Calculated properties

- ligand redistribution HfF4(g) + Si2H6(g) → HfHF3(g) + SiH3SiH2F(g): CCSD(T)//ωB97X-D3(BJ) (remark: not checked against measurements; the saddle lies below the separated products; its basis overbinds saddles with such heavy atoms, so the barrier is probably too low) H(TS) − H(separated reactants) at 298 K on the singlet (S = 0) surface 87.8 kJ mol⁻¹